Relaxed structures from a DFT study of interstitial O near the interface of amorphous Al2O3 on amorphous InGa3Zn2O8

They can include metastable forms and reference structures, such as a clean host or a free molecule. Learned potentials proposed many of the starting structures, and made any amorphous part.

A periodic cell (Al52Ga30In10O159Zn20, charge +1, net moment 1 μB), relaxed in r2SCAN:
271
Lattice="11 0 0 0 11 0 0 0 25.3497" pbc="T T T"
O 7.855 9.376 0.2
Ga 8.32 3.93 0.27
O 0.281 9.916 0.276
In 2.503 3.903 0.429
Zn 7.519 0.316 0.647
O 5.572 7.194 0.626
Zn 3.599 0.681 0.695
Ga 5.524 5.243 0.949
Ga 9.577 9.101 0.919
Ga 3.45 7.357 0.974
O 3.671 5.478 1.127
O 8.943 5.502 1.099
O 5.803 3.208 1.191
O 1.526 7.74 1.168
In 10.992 6.209 1.255
O 8.98 2.852 1.619
O 2.996 2.298 1.676
Zn 10.924 2.881 1.709
O 3.29 10.091 1.715
O 0.353 1.002 1.769
Zn 1.435 9.701 1.903
O 8.979 10.56 2.115
O 6.268 0.356 2.157
O 0.791 4.475 2.313
O 9.865 7.802 2.318
Ga 6.035 2.098 2.606
Zn 8.294 6.398 2.748
O 5.997 5.529 2.775
O 3.942 7.814 2.759
O 7.249 8.004 3.047
Ga 10.275 0.378 3.16
Zn 8.701 3.651 3.318
Ga 5.623 7.299 3.355
Ga 3.852 9.857 3.44
In 7.287 10.019 3.443
Ga 2.821 2.011 3.458
O 0.373 9.835 3.601
O 0.941 6.723 3.844
O 7.27 2.437 3.938
O 4.646 2.542 3.853
Zn 4.778 4.58 3.895
Ga 10.7 8.075 3.963
O 2.862 0.337 4.119
Ga 1.268 4.816 4.071
O 9.994 1.872 4.271
O 8.704 5.249 4.293
Zn 2.789 7.136 4.288
O 5.424 9.748 4.38
O 1.75 2.951 4.573
O 3.107 5.22 4.658
O 8.664 10.674 4.913
O 2.958 8.903 5.023
Zn 1.609 10.335 5.132
Ga 8.301 1.512 5.215
O 5.176 7.213 5.171
Ga 5.481 2.444 5.556
O 5.896 4.256 5.606
O 10.044 8.002 5.648
O 0.519 4.709 5.814
Zn 10.687 2.923 5.868
Ga 4.622 8.844 5.972
O 6.644 1.135 6.11
In 7.799 4.997 6.212
Zn 4.794 5.845 6.41
O 8.742 2.868 6.49
In 2.432 3.856 6.527
Zn 10.752 6.326 6.612
O 4.035 2.422 6.724
In 9.115 9.566 6.694
O 0.582 10.289 6.71
O 4.533 10.438 6.992
O 7.085 9.149 7.216
O 0.938 2.469 7.44
Ga 6.314 10.802 7.39
O 9.187 5.734 7.486
O 1.325 7.05 7.517
O 6.309 5.992 7.646
O 3.631 5.077 7.742
Zn 1.497 0.608 7.76
O 4.221 8.034 7.778
Ga 0.854 8.748 7.804
O 8.832 0.254 8.06
Ga 4.425 1.903 8.438
In 8.025 2.217 8.473
O 10.108 8.891 8.509
O 6.11 1.158 8.697
Zn 2.908 6.704 8.697
Ga 3.859 9.769 8.669
In 6.183 7.8 8.786
O 3.124 0.724 8.896
Ga 5.449 4.809 8.949
O 2.042 9.481 8.955
O 7.127 3.991 9.102
Ga 0.356 2.736 9.22
Zn 8.784 5.143 9.263
O 9.636 3.219 9.521
O 5.48 9.688 9.636
O 0.239 0.861 9.697
O 4.493 3.27 9.661
O 1.627 3.927 9.826
Ga 9.58 10.906 9.764
Ga 9.518 7.895 9.945
O 4.877 6.279 9.958
O 7.807 7.249 9.97
O 10.161 6.238 10.322
Zn 1.886 0.021 10.371
O 8.199 0.988 10.547
Zn 6.276 0.247 10.563
O 2.269 6.9 10.699
Ga 3.084 3.3 10.832
O 9.766 9.466 11.013
In 0.815 5.408 11.176
O 2.96 9.817 11.375
O 2.429 1.726 11.562
In 9.105 2.59 11.643
Zn 7.736 6.297 11.74
Ga 4.311 6.386 11.732
O 10.945 3.56 11.98
O 3.501 4.644 12.042
Ga 2.204 8.3 11.969
O 5.321 1.027 12.067
O 8.172 4.462 12.145
O 5.986 6.95 12.387
Zn 3.637 0.193 12.567
O 10.243 1.099 12.828
Ga 1.029 1.544 12.828
Ga 9.821 9.083 12.862
O 8.458 7.815 12.978
O 0.607 8.314 13.001
O 3.418 7.395 13.083
O 0.694 5.637 13.308
Ga 6.166 1.851 13.434
Ga 6.694 8.227 13.543
O 1.874 0.07 13.569
O 8.008 2.125 13.65
O 5.96 3.668 13.698
Al 0.048 4.07 13.693
Zn 4.087 4.142 13.767
Al 7.799 4.08 13.831
O 4.295 9.79 13.948
O 6.685 10.032 13.876
O 1.275 2.863 14.056
Al 0.75 7.06 14.289
O 9.7 10.018 14.448
Ga 9.403 0.936 14.591
O 9.532 4.07 14.6
O 7.486 5.599 14.79
Al 3.795 7.454 14.946
O 3.393 9.332 14.881
O 5.507 1.356 15.149
O 4.206 5.679 15.085
O 5.759 7.591 15.117
Al 1.99 10.565 15.224
O 10.36 7.273 15.319
O 2.103 6.831 15.359
Al 6.436 10.838 15.412
O 3.288 3.43 15.502
Al 5.891 5.75 15.643
Al 8.811 6.459 15.687
Al 1.44 2.556 15.825
O 10.54 1.915 15.88
Al 2.545 5.115 15.884
Al 9.964 8.981 15.939
O 8.056 0.354 15.953
O 2.312 1.044 16.044
O 0.713 9.63 16.025
O 0.847 4.303 16.09
O 8.3 8.175 16.092
Al 4.791 2.695 16.171
Al 9.844 3.571 16.389
O 5.846 4.101 16.497
O 5.701 9.751 16.573
Al 6.645 8.192 16.718
O 9.012 5.184 16.937
O 8.148 2.858 16.963
O 4.012 7.71 17.035
O 6.689 6.361 17.199
Al 7.361 4.393 17.378
Al 8.026 1.201 17.512
O 2.902 10.223 17.463
O 2.687 5.271 17.628
Al 4.34 9.33 17.611
O 4.383 1.943 17.676
O 1.603 2.559 17.809
Al 1.177 9.624 17.758
Al 2.737 1.062 17.9
Al 2.856 6.936 18.13
O 10.251 9.127 18.088
O 10.377 3.486 18.216
Al 1.217 4.351 18.243
O 1.463 7.987 18.285
O 6.611 0.57 18.371
O 9.461 0.846 18.477
Al 0.005 1.827 18.549
O 0.187 5.774 18.539
O 6.884 8.514 18.479
O 0.972 0.207 18.577
Al 9.547 5.075 18.939
Al 7.308 6.802 18.939
Al 10.799 7.454 18.971
O 7.578 4.761 19.097
O 9.049 6.873 19.101
Al 5.224 1.525 19.216
Al 9.589 10.293 19.335
O 4.679 9.353 19.396
Al 6.5 9.98 19.542
O 3.435 0.912 19.646
O 3.533 6.8 19.747
O 1.909 4.284 20.043
O 6.029 6.404 20.111
O 6.081 2.819 20.178
O 8.118 10.204 20.241
O 0.545 1.899 20.261
Al 1.1 0.164 20.471
Al 6.222 4.633 20.526
O 5.677 0.367 20.61
Al 4.947 7.782 20.551
O 2.202 9.746 20.576
O 9.888 4.733 20.662
O 0.249 7.486 20.695
Al 3.874 10.493 20.702
Al 3.015 5.478 20.79
O 10.571 10.304 20.765
Al 1.384 3.054 21.221
O 6.325 8.798 21.209
O 4.438 4.558 21.337
Al 1.797 8.173 21.518
Al 6.679 1.685 21.56
Al 0.15 5.821 21.551
O 3.723 8.279 21.815
O 8.358 2.372 21.95
O 1.921 6.284 21.921
Al 7.699 9.653 21.883
O 7.271 4.875 22.019
Al 8.949 4.229 22.088
O 2.754 2.463 22.238
O 1.093 0.414 22.273
O 0.51 4.005 22.395
O 3.962 10.951 22.507
Al 4.21 3.383 22.649
Al 10.707 10.215 22.591
O 7.074 0.135 22.748
O 9.162 9.084 22.72
O 9.865 5.985 22.813
O 5.695 2.448 22.851
O 0.891 8.845 23.026
Al 2.544 0.856 23.058
O 5.082 6.418 23.27
Al 6.641 5.774 23.413
Al 4.272 7.919 23.438
Al 9.331 7.48 23.537
Al 5.436 10.834 23.518
Al 8.776 1.759 23.572
O 10.064 0.566 23.905
O 9.33 3.615 23.922
O 7.637 7.142 23.964
O 5.503 9.131 24.016
Al 0.102 4.003 24.073
O 4.097 3.497 24.414
O 2.963 8.039 24.6
O 2.158 0.584 24.715
Al 5.748 2.596 24.76
O 6.693 4.618 24.809
Al 1.128 8.412 24.773
O 5.184 0.856 24.926
O 7.575 1.956 24.871
O 0.963 5.208 24.992
O 10.335 7.726 24.979
Al 6.652 8.21 25.024
O 0.582 2.638 25.098
Al 0.459 0.776 25.259

A periodic cell (Al52Ga30In10O159Zn20), relaxed in r2SCAN:
271
Lattice="11 0 0 0 11 0 0 0 25.3497" pbc="T T T"
Ga 8.338 3.902 0.225
O 7.852 9.368 0.213
O 0.262 9.895 0.28
In 2.487 3.895 0.44
Zn 7.556 0.316 0.71
Zn 3.569 0.672 0.68
O 5.578 7.195 0.699
Ga 5.519 5.232 0.949
Ga 9.569 9.08 0.924
Ga 3.427 7.344 0.988
O 3.664 5.467 1.142
O 8.937 5.463 1.134
O 5.771 3.186 1.199
In 10.975 6.183 1.25
O 1.503 7.721 1.181
O 8.958 2.819 1.601
O 2.97 2.282 1.676
Zn 10.905 2.846 1.711
O 3.281 10.083 1.71
O 0.341 0.967 1.768
Zn 1.427 9.705 1.897
O 8.978 10.545 2.126
O 6.27 0.342 2.18
O 0.777 4.447 2.316
O 9.863 7.791 2.323
Ga 6.04 2.088 2.606
Zn 8.292 6.408 2.742
O 6.005 5.512 2.775
O 3.924 7.811 2.768
O 7.25 8.002 3.064
Ga 10.277 0.354 3.179
Zn 8.686 3.686 3.262
Ga 5.618 7.289 3.318
Ga 3.85 9.847 3.43
Ga 2.828 2.004 3.461
In 7.295 10.011 3.473
O 0.387 9.822 3.607
O 0.958 6.71 3.838
O 4.654 2.538 3.851
O 7.284 2.453 3.925
Zn 4.786 4.572 3.893
Ga 10.717 8.06 3.955
O 2.871 0.329 4.116
Ga 1.272 4.807 4.064
O 10.028 1.875 4.263
O 8.733 5.255 4.276
Zn 2.798 7.126 4.312
O 5.422 9.744 4.37
O 1.758 2.944 4.577
O 3.116 5.205 4.649
O 8.718 10.685 4.893
O 2.963 8.898 5.03
O 5.179 7.209 5.15
Zn 1.623 10.335 5.139
Ga 8.338 1.53 5.187
Ga 5.528 2.449 5.537
O 5.939 4.263 5.594
O 10.064 7.999 5.636
O 0.542 4.72 5.813
Zn 10.736 2.919 5.858
Ga 4.634 8.842 5.956
O 6.681 1.117 6.06
In 7.847 5.013 6.187
Zn 4.836 5.841 6.396
O 8.774 2.887 6.466
In 2.466 3.867 6.515
Zn 10.802 6.351 6.614
O 4.083 2.443 6.702
In 9.197 9.593 6.69
O 0.62 10.278 6.725
O 4.58 10.439 6.965
O 7.16 9.171 7.196
O 0.995 2.49 7.433
Ga 6.355 10.808 7.367
O 9.223 5.761 7.465
O 1.387 7.06 7.515
O 6.356 6.003 7.628
O 3.667 5.09 7.721
Zn 1.494 0.608 7.81
O 4.261 8.051 7.771
Ga 0.923 8.754 7.842
O 8.93 0.284 8.042
Ga 4.481 1.935 8.414
In 8.105 2.252 8.447
O 10.165 8.862 8.483
O 6.179 1.205 8.641
Zn 2.96 6.697 8.704
In 6.231 7.831 8.744
Ga 3.91 9.793 8.654
O 3.204 0.729 8.848
Ga 5.524 4.838 8.947
O 2.097 9.503 9
O 7.196 4.017 9.125
Ga 0.433 2.767 9.223
Zn 8.822 5.207 9.248
O 9.714 3.286 9.477
O 0.357 0.881 9.633
O 4.558 3.31 9.628
O 5.566 9.739 9.579
O 1.664 4.009 9.811
Ga 9.679 10.975 9.755
O 4.896 6.309 9.928
O 7.829 7.248 9.935
Ga 9.528 7.934 9.933
O 10.176 6.287 10.35
Zn 2.108 0.111 10.428
Zn 6.371 0.318 10.495
O 8.283 1.093 10.482
O 2.298 6.911 10.722
Ga 3.143 3.391 10.787
O 9.707 9.508 10.959
In 0.807 5.415 11.211
O 2.541 1.806 11.442
O 3.147 9.796 11.382
In 9.098 2.744 11.573
Ga 4.322 6.436 11.704
Zn 7.778 6.396 11.75
Ga 2.226 8.349 11.944
O 5.424 1.017 12.014
O 10.923 3.603 12.013
O 3.528 4.705 12.03
O 8.154 4.551 12.148
O 5.997 6.967 12.371
O 0.056 0.243 12.525
Ga 9.902 9.266 12.839
Zn 4.289 10.576 12.791
O 9.899 1.078 12.864
Ga 1.568 1.315 12.897
O 8.433 8.012 12.953
O 0.625 8.332 12.985
O 3.488 7.519 13.064
O 0.751 5.593 13.33
Ga 6.146 1.938 13.382
Ga 6.663 8.238 13.548
O 7.976 2.198 13.656
O 5.951 3.737 13.668
O 2.548 10.994 13.66
Al 0.103 4.003 13.768
Al 7.806 4.12 13.832
Zn 4.092 4.202 13.761
O 6.107 10.009 13.78
O 1.192 2.621 14.046
Al 0.728 7.049 14.267
O 9.652 10.047 14.516
O 9.52 4.051 14.593
Ga 9.32 0.958 14.705
O 7.482 5.622 14.805
Al 3.748 7.486 14.892
O 5.419 1.399 15.087
O 4.19 5.705 15.063
O 5.788 7.603 15.142
O 2.08 6.815 15.331
O 10.338 7.266 15.294
O 3.469 9.224 15.273
Al 2.172 10.429 15.273
Al 6.294 10.859 15.338
O 3.242 3.43 15.464
Al 5.869 5.789 15.66
Al 8.788 6.48 15.725
Al 1.42 2.493 15.837
O 7.907 0.388 15.895
O 0.797 4.256 15.864
Al 2.488 5.116 15.865
Al 9.991 8.971 15.943
O 10.478 1.892 15.954
O 0.732 9.627 16.026
O 2.262 0.969 16.102
O 8.308 8.198 16.125
Al 4.744 2.723 16.165
Al 9.828 3.591 16.385
O 5.812 4.124 16.499
O 5.761 9.781 16.598
Al 6.653 8.203 16.776
O 9.019 5.187 16.946
Al 4.13 9.273 16.948
O 8.113 2.874 16.966
O 4.129 7.559 17.137
O 6.73 6.357 17.212
Al 7.34 4.423 17.383
Al 7.963 1.212 17.486
O 2.607 5.252 17.617
O 4.34 1.961 17.669
O 2.904 10.208 17.65
O 1.576 2.575 17.795
Al 1.165 9.611 17.782
Al 2.712 1.043 17.937
O 10.257 9.111 18.104
O 10.361 3.479 18.215
Al 2.888 6.911 18.183
O 1.462 7.947 18.252
O 6.561 0.612 18.363
Al 1.236 4.319 18.382
O 9.394 0.807 18.453
Al 10.95 1.803 18.525
O 6.928 8.524 18.51
O 0.931 0.212 18.582
O 0.184 5.73 18.598
Al 9.526 5.054 18.972
Al 7.314 6.817 18.968
Al 10.813 7.431 18.976
O 7.574 4.768 19.11
O 9.06 6.861 19.118
Al 5.175 1.551 19.219
Al 9.521 10.255 19.335
Al 6.428 10.035 19.441
O 4.732 9.345 19.571
O 3.43 0.942 19.68
O 3.494 6.768 19.812
O 6.02 2.885 20.147
O 1.931 4.241 20.103
O 6.004 6.422 20.105
O 0.508 1.9 20.246
O 8.036 10.139 20.233
Al 1.044 0.155 20.472
Al 6.197 4.677 20.54
O 5.725 0.432 20.638
Al 4.941 7.823 20.596
O 2.156 9.743 20.59
O 9.856 4.694 20.693
O 0.256 7.483 20.694
Al 3.84 10.466 20.676
O 10.505 10.313 20.768
Al 2.994 5.474 20.871
Al 1.35 3.011 21.263
O 4.427 4.573 21.405
Al 6.628 1.777 21.494
Al 1.79 8.152 21.539
O 6.306 8.657 21.485
Al 0.111 5.816 21.566
O 3.661 8.222 21.868
Al 7.679 9.59 21.883
O 8.308 2.34 21.964
O 7.245 4.869 22.036
O 1.865 6.251 21.973
Al 8.926 4.195 22.145
O 1.058 0.414 22.27
O 2.738 2.435 22.263
O 0.476 3.973 22.415
O 3.962 10.92 22.494
Al 10.685 10.181 22.59
Al 4.185 3.367 22.676
O 9.155 9.055 22.716
O 7.162 0.119 22.834
O 9.837 6.022 22.789
O 5.676 2.431 22.853
O 0.88 8.838 23.038
Al 2.531 0.811 23.051
Al 6.626 5.767 23.44
O 5.058 6.4 23.39
Al 8.516 1.385 23.47
Al 4.266 7.918 23.47
Al 5.432 10.816 23.521
Al 9.302 7.473 23.554
O 10.001 0.476 23.882
O 9.293 3.73 23.938
O 7.624 7.12 24.024
Al 0.059 3.96 24.088
O 5.46 9.142 24.102
O 4.08 3.48 24.434
O 2.945 8.03 24.627
O 2.124 0.547 24.706
Al 5.732 2.584 24.777
O 6.672 4.589 24.825
Al 1.113 8.394 24.781
O 5.146 0.855 24.912
O 7.554 1.913 24.871
O 0.946 5.164 25.001
O 10.322 7.704 24.989
O 0.533 2.591 25.099
Al 6.633 8.204 25.059
Al 0.419 0.748 25.246

A periodic cell (Al52Ga30In10O159Zn20, charge -1, net moment 1 μB), relaxed in r2SCAN:
271
Lattice="11 0 0 0 11 0 0 0 25.3497" pbc="T T T"
Ga 8.365 3.894 0.236
O 7.869 9.358 0.244
O 0.284 9.888 0.288
In 2.51 3.885 0.443
Zn 7.585 0.318 0.719
Zn 3.597 0.674 0.686
O 5.625 7.183 0.774
Ga 9.589 9.07 0.945
Ga 5.54 5.219 0.962
Ga 3.42 7.325 1.013
O 5.774 3.173 1.207
O 8.95 5.449 1.179
O 3.682 5.456 1.159
O 1.505 7.713 1.211
In 10.985 6.169 1.275
O 8.984 2.808 1.612
O 2.98 2.28 1.695
Zn 10.931 2.839 1.719
O 3.292 10.095 1.728
O 0.36 0.956 1.776
Zn 1.438 9.717 1.912
O 9 10.541 2.141
O 6.288 0.336 2.18
O 0.784 4.439 2.351
O 9.881 7.786 2.355
Ga 6.057 2.08 2.617
O 6.017 5.484 2.797
Zn 8.315 6.401 2.787
O 3.927 7.81 2.776
O 7.27 7.99 3.108
Ga 10.297 0.351 3.197
Zn 8.709 3.683 3.272
Ga 5.629 7.272 3.291
Ga 3.854 9.844 3.448
Ga 2.838 1.998 3.48
In 7.305 10.005 3.48
O 0.406 9.819 3.634
O 7.315 2.441 3.917
O 4.669 2.515 3.87
Zn 4.798 4.551 3.915
O 0.976 6.698 3.878
Ga 10.745 8.055 3.983
O 2.874 0.324 4.137
Ga 1.288 4.791 4.102
O 10.053 1.862 4.292
O 8.743 5.238 4.314
Zn 2.825 7.112 4.331
O 5.431 9.749 4.38
O 1.777 2.931 4.611
O 3.131 5.191 4.671
O 8.729 10.673 4.9
O 2.975 8.892 5.041
O 5.173 7.201 5.133
Ga 8.347 1.521 5.194
Zn 1.64 10.331 5.179
Ga 5.514 2.425 5.57
O 5.945 4.231 5.615
O 10.093 7.99 5.668
Zn 10.738 2.902 5.916
O 0.559 4.703 5.854
O 6.683 1.095 6.049
Ga 4.651 8.833 5.962
In 7.849 4.988 6.231
Zn 4.845 5.832 6.384
O 8.777 2.868 6.481
In 2.462 3.833 6.573
O 4.082 2.412 6.745
Zn 10.817 6.333 6.66
In 9.198 9.575 6.696
O 0.656 10.268 6.774
O 4.588 10.429 6.977
O 7.159 9.147 7.187
Ga 6.369 10.792 7.366
O 0.992 2.474 7.496
O 9.234 5.743 7.5
O 6.357 6.001 7.618
O 1.381 7.061 7.579
O 3.695 5.072 7.723
O 4.266 8.043 7.769
Zn 1.495 0.603 7.89
Ga 0.933 8.76 7.908
O 8.915 0.263 8.023
Ga 4.496 1.91 8.46
In 8.115 2.224 8.469
O 10.161 8.918 8.542
O 6.196 1.182 8.643
Zn 2.989 6.688 8.718
Ga 3.925 9.778 8.669
In 6.238 7.802 8.755
O 3.23 0.696 8.903
Ga 5.498 4.811 8.937
O 7.181 4.001 9.07
O 2.121 9.479 9.075
Ga 0.446 2.754 9.326
Zn 8.872 5.142 9.286
O 9.699 3.23 9.499
O 5.587 9.711 9.582
O 0.349 0.833 9.67
O 4.53 3.283 9.67
Ga 9.696 10.907 9.728
O 1.683 4.052 9.776
O 4.886 6.283 9.912
O 7.84 7.245 9.957
Ga 9.542 7.916 9.969
O 10.237 6.282 10.299
Zn 2.166 0.085 10.517
Zn 6.422 0.273 10.491
O 8.315 1.002 10.495
Ga 3.088 3.344 10.818
O 2.374 6.958 10.764
O 9.786 9.487 11.015
In 0.875 5.483 11.221
O 2.248 1.832 11.413
O 3.219 9.787 11.473
In 9.146 2.618 11.641
Zn 7.68 6.316 11.726
Ga 4.224 6.439 11.682
O 5.473 1.092 11.931
O 10.931 3.681 11.883
O 3.491 4.674 12.036
O 8.169 4.503 12.118
Ga 2.2 8.41 12.052
O 5.921 6.968 12.321
Ga 9.841 9.069 12.848
Zn 4.39 10.639 12.777
O 10.314 1.278 12.875
Ga 1.257 1.356 12.925
O 8.371 7.899 12.93
O 0.52 8.103 12.892
O 3.423 7.471 13.112
Ga 6.142 1.982 13.344
O 0.809 5.521 13.373
O 1.251 10.543 13.385
Ga 6.611 8.219 13.503
O 7.989 2.179 13.595
Al 0.063 3.965 13.622
O 5.947 3.772 13.667
O 6.183 10.027 13.718
O 3.085 0.614 13.793
Al 7.827 4.116 13.815
Zn 4.045 4.173 13.777
O 1.263 2.773 14.082
Al 0.713 6.972 14.295
O 9.635 10.031 14.395
Ga 9.453 0.986 14.55
O 9.563 4.048 14.569
O 7.493 5.619 14.784
Al 3.696 7.484 14.922
Al 2.051 10.53 14.997
O 5.52 1.43 15.078
O 4.18 5.701 15.076
O 5.77 7.605 15.099
O 3.346 9.275 15.133
O 10.303 7.272 15.272
Al 6.402 10.889 15.275
O 2.05 6.79 15.382
O 3.268 3.423 15.519
Al 5.873 5.778 15.626
Al 8.755 6.508 15.738
O 8.02 0.382 15.838
O 10.511 1.909 15.923
Al 1.431 2.494 15.868
Al 2.529 5.11 15.921
Al 9.98 9.007 15.885
O 0.69 9.648 16.012
O 2.172 0.911 16.123
O 8.285 8.242 16.087
Al 4.786 2.711 16.161
O 0.848 4.258 16.166
Al 9.875 3.595 16.386
O 5.835 4.128 16.496
O 5.742 9.825 16.492
Al 6.608 8.235 16.723
Al 4.072 9.385 16.749
O 8.142 2.874 16.935
O 9.028 5.191 16.926
O 4.103 7.663 17.028
O 6.738 6.386 17.168
Al 8.038 1.204 17.429
Al 7.368 4.411 17.365
O 4.363 1.928 17.648
O 2.698 5.304 17.662
Al 1.186 9.635 17.733
O 2.958 10.2 17.718
Al 2.721 1.018 17.94
O 1.603 2.535 17.852
O 10.26 9.111 18.132
O 10.35 3.466 18.24
Al 2.933 6.989 18.166
O 1.477 7.974 18.24
O 6.61 0.626 18.312
Al 1.232 4.343 18.256
O 6.907 8.56 18.449
O 9.415 0.802 18.477
O 0.946 0.192 18.623
Al 10.981 1.806 18.568
O 0.185 5.748 18.583
Al 7.321 6.855 18.919
Al 9.539 5.065 18.966
Al 10.828 7.454 18.956
O 7.581 4.784 19.085
O 9.061 6.875 19.1
Al 5.207 1.568 19.201
Al 6.462 10.089 19.371
Al 9.533 10.24 19.352
O 3.481 0.953 19.692
O 4.827 9.364 19.698
O 3.53 6.827 19.803
O 6.029 2.932 20.123
O 1.925 4.26 20.061
O 6.036 6.456 20.084
O 8.031 10.051 20.237
O 0.518 1.883 20.291
Al 1.048 0.138 20.498
Al 6.224 4.718 20.518
O 5.818 0.487 20.62
O 2.186 9.744 20.625
O 9.857 4.712 20.692
O 0.269 7.499 20.684
Al 4.986 7.835 20.666
Al 3.853 10.484 20.685
Al 2.999 5.49 20.805
O 10.498 10.32 20.803
Al 1.373 3.043 21.237
O 4.437 4.615 21.392
Al 6.642 1.849 21.472
Al 0.122 5.831 21.538
Al 1.813 8.142 21.545
O 6.329 8.541 21.684
O 1.878 6.243 21.942
O 3.672 8.191 21.917
Al 7.684 9.547 21.905
O 8.322 2.344 21.986
O 7.26 4.885 22.037
Al 8.951 4.218 22.16
O 1.086 0.383 22.302
O 2.754 2.45 22.256
O 0.485 3.974 22.412
O 4.004 10.934 22.494
Al 10.702 10.163 22.612
Al 4.195 3.402 22.665
O 9.174 9.045 22.744
O 5.696 2.473 22.846
O 9.862 6.035 22.783
O 7.185 0.074 22.875
Al 2.562 0.824 23.052
O 0.892 8.81 23.056
Al 8.507 1.335 23.464
Al 6.648 5.763 23.459
O 5.069 6.374 23.494
Al 4.289 7.902 23.509
Al 5.458 10.79 23.542
Al 9.319 7.465 23.574
O 10.014 0.467 23.898
O 9.316 3.777 23.956
Al 0.083 3.965 24.087
O 7.652 7.098 24.074
O 5.445 9.138 24.191
O 4.09 3.485 24.431
O 2.153 0.562 24.713
O 2.953 8.008 24.658
Al 5.752 2.595 24.769
O 6.694 4.569 24.838
Al 1.125 8.377 24.799
O 5.163 0.867 24.905
O 7.578 1.909 24.873
O 0.966 5.16 25.021
O 10.335 7.69 25.017
O 0.547 2.592 25.105
Al 6.65 8.188 25.095
Al 0.44 0.746 25.244
